According to rVV10, C6H7N3O3 (P21/c) (+1.6% biaxial strain in the (001) plane, other dimensions held) has an energy relative to the unstrained cell of 0.869 meV/atom and a mean in-plane stress, positive in tension of 0.888 GPa.
At the r2SCAN level, ordered Hg0.375Zn0.625S0.75Te0.25 (P3m1) (+0.5% uniaxial strain along [0001]) shows an energy relative to the unstrained cell of 0.177 meV/atom and a uniaxial stress, positive in tension of 0.466 GPa.
According to EAM (force field), Fe2Pd3Ni3 (Pmmm) (-1% biaxial strain in the (001) plane) has an energy relative to the unstrained cell of 1.068 meV/atom and a mean in-plane stress, positive in tension of -1.401 GPa.
At the PET-OMat-S (machine-learned potential) level, Zr2CoNiSi2 (C2/m) (+1.5% uniaxial strain along [100], other dimensions held) shows an energy relative to the unstrained cell of 2.953 meV/atom and a uniaxial stress, positive in tension of 4.163 GPa.
According to r2SCAN, ordered Hg0.4Mg0.6S0.2Se0.8 (R3m) (+0.8% uniaxial strain along [0001]) has an energy relative to the unstrained cell of 0.328 meV/atom and a uniaxial stress, positive in tension of 0.509 GPa.
At the PET-OMat-S (machine-learned potential) level, Sr2Pd2Al (Fdd2) (+2% biaxial strain in the (001) plane, other dimensions held) shows an energy relative to the unstrained cell of 7.005 meV/atom and a mean in-plane stress, positive in tension of 2.120 GPa.
At the CHGNet 0.3.0 (machine-learned potential) level, Heusler FeCo2Ge (Fm-3m) (-1% biaxial strain in the (001) plane) shows an energy relative to the unstrained cell of -0.093 meV/atom and a mean in-plane stress, positive in tension of 0.120 GPa.
At the PET-OMat-S (machine-learned potential) level, Heusler TiRu2Si (+1% uniaxial strain along [110]) shows an energy relative to the unstrained cell of 1.287 meV/atom and a uniaxial stress, positive in tension of 3.070 GPa.
According to r2SCAN, In3BP4 (Imm2) (+2.4% biaxial strain in the (001) plane, other dimensions held) has an energy relative to the unstrained cell of 9.862 meV/atom and a mean in-plane stress, positive in tension of 2.868 GPa.
At the r²SCAN+D4 level, C18H14N2S4 (P21/c) (-1% biaxial strain in the (100) plane) shows an energy relative to the unstrained cell of 0.167 meV/atom and a mean in-plane stress, positive in tension of -0.271 GPa.
According to r²SCAN+D3(BJ), sulphur (Pnnm) (+0.8% biaxial strain in the (010) plane) has an energy relative to the unstrained cell of 0.031 meV/atom and a mean in-plane stress, positive in tension of 0.166 GPa.
At the rigid-ion Morse (force field) level, post-perovskite magnesium metagermanate (Cmcm) (+1% biaxial strain in the (100) plane) shows an energy relative to the unstrained cell of 2.338 meV/atom and a mean in-plane stress, positive in tension of 3.911 GPa.
At the r2SCAN level, K2CeAg2S4 (C2/m) (-1.5% uniaxial strain along [001]) shows an energy relative to the unstrained cell of 0.960 meV/atom and a uniaxial stress, positive in tension of -0.724 GPa.
At the PET-MAD-S 1.6 (machine-learned potential) level, HgZn3STe3 (R3m) (+0.75% biaxial strain in the (0001) plane) shows an energy relative to the unstrained cell of 0.871 meV/atom and a mean in-plane stress, positive in tension of 0.647 GPa.
According to PBEsol, cobalt phosphoselenide (P21/c) (+2.4% biaxial strain in the (100) plane) (remark: doubtful: two programs disagree under PBEsol) has an energy relative to the unstrained cell of 18.43 meV/atom.
According to SevenNet-l3i5 (machine-learned potential), Sr2LaFe3O9 (P-3m1) (+1% biaxial strain in the (0001) plane) has an energy relative to the unstrained cell of 1.732 meV/atom and a mean in-plane stress, positive in tension of 2.252 GPa.
At the PBEsol level, bismuth(III) telluride (Fdd2) (-2% biaxial strain in the (100) plane) shows an energy relative to the unstrained cell of 3.180 meV/atom and a mean in-plane stress, positive in tension of -0.745 GPa.
At the PBEsol level, copper(I) dicyanamide (Pnma) (-1% biaxial strain in the (001) plane) shows an energy relative to the unstrained cell of 0.439 meV/atom and a mean in-plane stress, positive in tension of -0.286 GPa.
According to r2SCAN, ordered Si0.5Ge0.25Sn0.25 (P2/m) (+0.5% biaxial strain in the (010) plane) has an energy relative to the unstrained cell of 0.508 meV/atom and a mean in-plane stress, positive in tension of 0.690 GPa.
According to PBEsol, InAl5As5Sb (Cm) (+0.8% uniaxial strain along [010]) has an energy relative to the unstrained cell of 0.446 meV/atom and a uniaxial stress, positive in tension of 0.732 GPa.
At the PBEsol+D3 level, Ag3PS4 (I-42m) (-3% biaxial strain in the (001) plane) shows an energy relative to the unstrained cell of 5.428 meV/atom and a mean in-plane stress, positive in tension of -1.548 GPa.
According to PET-OMat-S (machine-learned potential), semseyite (Pb9Sb8S21) (+3.38% shear strain between [100] and [010]) has an energy relative to the unstrained cell of 1.690 meV/atom and a shear stress of 0.578 GPa.
At the PET-OMAD-S+D3(BJ) (machine-learned potential) level, P3Cl14Br (I4/m) (-3% uniaxial strain along [110]) shows an energy relative to the unstrained cell of 0.520 meV/atom and a uniaxial stress, positive in tension of -0.223 GPa.
According to SevenNet-0 (machine-learned potential), MnFe5Pd2 (Pmmm) (-1% biaxial strain in the (001) plane) (remark: doubtful: it relaxed to a cell whose proportions differ from the given one's by over 8%) has an energy relative to the unstrained cell of 0.795 meV/atom and a mean in-plane stress, positive in tension of -0.895 GPa.